We ran HSE06 on the Ta-W-Mo compound Ta$_2$W$_3$Mo$_2$ (space group R$\bar{3}$m, no. 166) and found that its density of states within about 0.2 eV of the Fermi level is 0.308 states/eV per atom.
We ran MACE-MPA-0 (machine-learned potential) on the europium bismuth antimonide Eu$_2$BiSb$_2$ (space group Immm, no. 71) and found that its volume is 32.0 Å³ per atom.
When full-Heusler TiRu$_2$Ge is calculated with rev-vdW-DF2 (remark: without LO-TO splitting), the highest zone-center phonon is 242 cm⁻¹.
When NbTi$_2$C$_2$N (space group P3m1, no. 156) (on the lattice of HfTi2C2N) is calculated with r²SCAN, the resistivity times mean free path, ρλ (along c) is 18.31 10⁻¹⁶ Ω m².
We ran PBEsol on the Sr-Rh-Ga compound SrRh$_3$Ga$_2$ (space group P6/mmm, no. 191) (remark: doubtful) and found that its density of states within about 0.2 eV of the Fermi level is 0.545 states/eV per atom.
We ran r²SCAN on the calcium nitride CaN$_6$ (space group P2$_1$/m, no. 11) and found that its electron effective mass is 1.38 electron masses.
When Hf$_2$GeN$_4$ (space group I$\bar{4}$2d, no. 122) is calculated with HSE06, the calculated smallest direct gap is 2.733 eV.
When In$_5$P$_2$AsSb$_2$ (space group R3m, no. 160) is calculated with r²SCAN (remark: without LO-TO splitting), the highest zone-center phonon is 312 cm⁻¹.